{"compound": "single Cl adatom on clean NiAl(110)", "method": "RPBE", "remark": "the same calculation in r2SCAN+rVV10 missed its lab check on barriers", "surface migration energy by the hopping mechanism, easiest direction [eV]": 0.046, "hopping barrier in the direction with the second-lowest diffusion barrier [eV]": 0.192}